adsorbate-free wurtzite-structure ZnO(101̄0), ordered monolayer of the phosphonic acid C10H6F17O3P (R-PO(OH)2 → RPO3H* + H*, R = 1H,1H,2H,2H-perfluorodecyl, H* on a surface anion), surface density 1.99 molecules per nm², 1 in each cell by rev-vdW-DF2 (remark: this kind of calculation missed its lab check) -> z_max(molecules) − z_max(uncoated surface), excluding H atoms 10.6 Å
reaction HCHO* → CH₂* + O* on Ru(0001) precovered with 0.6 p-cymene per nm², 1.59 nm² cell, cymene: p-cymene by optB88-vdW//rev-vdW-DF2 (remark: not checked against measurements) -> ΔE_rxn (species adsorbed separately) -1.02 eV
C (space group Fd3̄m), interstitial Ni atom, electrically neutral by PBEsol (partly with r2SCAN force constants) + T-matrix (remark: not checked against measurements; from a small supercell, whose images affect the defect strongly) -> lowest phonon resonance frequency (sharp or broad resonance) in the scattering phase shifts 3.7 THz
reaction SiClN(C(CH3)(NCH3))(CH3)* → Me-amd* + SiCl* on Sc/Si-terminated ScSi(010) (axes c < a < b), Me-amd: N,N'-dimethylacetamidinate by harmonic transition-state theory on optB88-vdW//rev-vdW-DF2 (remark: the same calculation in rev-vdW-DF2 missed its lab check on barriers; the barrier may be far too high, as the path may not begin at the reactant's lowest pose) -> lg(k_fwd/s⁻¹) at 200 °C 6.4, lg(k_fwd/s⁻¹) at 300 °C 7.6, lg(k_fwd/s⁻¹) at 400 °C 8.5
amorphous gallium-zinc oxide (1:1 Ga:Zn), O atom (of a hydroxyl; neighbours Ga at 1.89 Å (which has 4 O), Ga at 2.15 Å (5 O); H at 0.999 Å; 1.0 Å from the defect) at interstitial H (charge +1; as a hydroxyl; nearest metals Ga at 2.4 Å, Zn at 2.6 Å, Zn at 2.6 Å, Ga at 2.6 Å and Zn at 2.7 Å) by HSE06 ΔSCF on r2SCAN geometries (remark: a learned potential made the glass; without the cell's charged background, about 0.2 eV higher per unit of positive charge) -> oxygen 1s core-level binding energy minus its mean value in the film without defects 1.30 eV
paired Gd_Hf and V_O at the 180° DW on (100) in o-HfO₂ (Pca2_1), tetragonal mode flipped across the wall, polar layers aligned, charge state +1, fractional positions (0, 0, 0) and (0.25, -0.25, 0.25) in the non-polar parent cell, O site of coordination 3, 1 defect per 51 Å² of wall, O passing through the cation plane as the wall moves by HSE06 on r2SCAN+rVV10 geometries (remark: not checked against measurements) -> domain-wall motion barrier without the defect, for the same wall area 0.097 eV
Al3 Ga1 P4 (space group P4̄3m), Pd incorporated on the Ga sublattice, ordered alloy, chemical potentials referenced to the elemental phases by r2SCAN with HSE06 band edges (remark: not checked against measurements) -> defect formation energy with EF halfway between the VBM and CBM 2.40 eV, thermodynamically stable charge state at EF = E_VBM + Eg/2 -1 e
biaxially strained (+3.0%) clean Si(001)-(2×1), neutral Sb atom on Si's site, slab model with a 2.51 nm² lateral cell by HSE06-D3(BJ)//r2SCAN+rVV10 (remark: r2SCAN+rVV10 missed its lab check; a bare dimer is flat rather than buckled in some state; a structure isn't fully relaxed; its electronic state is in doubt; on this stretched face a flat dimer may be lower; the reference has a trapped carrier, so it depends on that one's depth) -> E(top layer) − E(layer 9) -1.33 eV, segregation energy from layer 9 to layer 3 (beneath a dimer row), negative if favorable 0.00 eV
amorphous indium-zinc oxide (5:1 In:Zn), In atom (bonded to 6 O; 3.83 Å from the defect) (the higher in coupling of 2 such) at an O vacancy holding one H (charge +1; as H on metal; the missing O was bonded to 2 In and 1 Zn; nearest metals Zn at 1.9 Å, In at 2.2 Å, In at 2.6 Å, Zn at 2.7 Å and In at 3.3 Å) by HSE06 on r2SCAN geometries (remark: such values missed their lab check, which had only other elements; a learned potential made the glass; includes a lasting rearrangement of the glass) -> ¹¹⁵In NQCC (C_Q) 270 MHz
Ge, interstitial F atom complexed with an interstitial F atom, at the measured lattice, charge 0, C2h symmetry, local vibrational mode: the highest of 4, shared by the defect's F and F by RPBE (remark: the cell may be too small) -> harmonic vibrational frequency (64-site supercell, single k-point) 402 cm-1
abstraction reaction SiF₄ + SiCl₃ → SiF₃ + SiCl₃F in the gas phase by ωB97M-V//ωB97X-D3(BJ) -> molar reaction enthalpy ΔrH at T = 298 K 36.7 kJ/mol, reaction free energy ΔG at 100 °C and 1 bar 32.6 kJ/mol, reaction free energy ΔG at 200 °C and 1 bar 31.5 kJ/mol, reaction free energy ΔG at 300 °C and 1 bar 30.4 kJ/mol, reaction free energy ΔG at 400 °C and 1 bar 29.2 kJ/mol
Si, Te-vacancy complex, charge 0, spin 1, about C3v symmetry, nucleus: Te with 3 Si at 2.60 Å, part of the defect, 3.53 Å from the atom with the most spin by r2SCAN on HSE06 geometries (remark: the ground state is unsure) -> Voronoi atomic spin population ρ 0.024 electrons
hydroxylated hexagonal La₂O₃(0001) with a surface OH concentration of 10.0 × 10¹⁴ cm⁻², C atom (in C2H6AlO; bonded to 3 H and C) of the adsorbed product of the step O-AlEt2* + H2O → O-AlEt(OH)* + C2H6 (earlier: AlEt3 monomer binds at O-H and loses Et as C2H6), 0.83 nm⁻² coverage by PBEsol ΔSCF on r2SCAN+rVV10 geometries (remark: its lab check passed, but had no case like this; one of several forms of this termination; the surface is metastable, as it has a lower form; the product may have lower forms; a little less sure, as it converged slowly) -> C 1s binding energy (referenced to the vacuum level of the adsorbate-free surface, calibrated to one measured line) 289.01 eV
reaction SiCl4* → SiCl3* + Cl* on Si-terminated IrSi(011) (axes b < a < c) precovered with 2.5 CH2CHCH2 per nm², slab area 1.57 × 10⁻¹⁴ cm² per cell by optB88-vdW//rev-vdW-DF2 (remark: the same calculation in rev-vdW-DF2 missed its lab check on clean surfaces' barriers; the barrier may be too high, as the path starts above the reactants' lowest state) -> ETS − EIS, with the adsorbed reactant as initial state 1.09 eV, Ea,app (from the gas-phase reactant) 0.55 eV, transition-state energy relative to that on the clean surface, both referenced to the gas phase 0.21 eV
initial intermediate of water attack, assisted by NH₃, on the Ge-Si bond in Ge(OH)₃-SiH₃, a cluster model for SiGe, in aqueous solution, 3 further explicit waters, etchant at 1 mol/L, associative path; at this point: adduct by B3LYP-D4/C-PCM -> Ge–Si(leaving group) distance 2.401 Å
H_ad on the Al-terminated Al₃Ta(110) slab already bearing 8.6 CH₃O adsorbates per nm², slab area 1.4 × 10⁻¹⁴ cm² per cell by rev-vdW-DF2 (remark: the layer has a lower arrangement that the search missed) -> d(H_ads–Ta_surf), shortest 1.83 Å, d(H_ads–Al_surf), shortest 2.02 Å